The recoil ejection of TiO from the surface of bare TiN(100) + 1.4 O/nm² (0.71 nm² cell, 0 K, one simulation of a 7.891 eV kick along the outward normal to the whole TiO unit, which is anchored by 5 Ti-N bonds and whose Ti sits 1.66 Å below the top atom) was studied in r2SCAN molecular dynamics, where its maximum magnitude of the restoring force acting on the outgoing TiO equals 4.56 eV/Å, its TiO displacement along the outward normal at peak force equals 0.940 Å, its polar emission angle of TiO on clearing the surface equals 0 degrees, its in-plane COM kinetic energy of the outgoing TiO as it escapes the surface equals 0.00 eV, its rotational and vibrational kinetic energy of TiO on leaving the surface equals 0.00 eV and its E_k(slab) when the TiO gets clear of the surface equals 0.40 eV.